Formula & Case & Functional & Remark & 900 K Seebeck coefficient when doped to 1e+18 carriers per cubic centimeter [uV/K] & 900 K Seebeck coefficient when doped to 1e+19 carriers per cubic centimeter [uV/K] & 900 K Seebeck coefficient when doped to 1e+20 carriers per cubic centimeter [uV/K] \\
\hline
rock salt lead monoselenide & conduction electrons & r2SCAN with spin–orbit coupling & The undoped crystal's own electrons and holes change the coefficient by 10 μV/K or more up to 10¹⁸ per cm³ at 300 K, up to 10¹⁹ at 600 K and up to 10¹⁹ at 900 K, and the second set's often at heavier doping and lower temperature too. Those values hang on the gap, and on giving electrons and holes the same relaxation time. r2SCAN usually makes a gap too narrow. HSE06 gives these bands a gap of 0.14 eV & -11 & -91 & -146 \\